Calculated properties

## Cu2FeGeS4 (space group Pmn21)
r²SCAN results
Vzz at the Ge nucleus: 0.47 ×10²¹ V/m²
η of the EFG at Ge: 0.37
unsigned quadrupole coupling constant (QCC) of Ge: 2.23 MHz
position of the highest-frequency peak in the germanium NQR spectrum: 0.367 MHz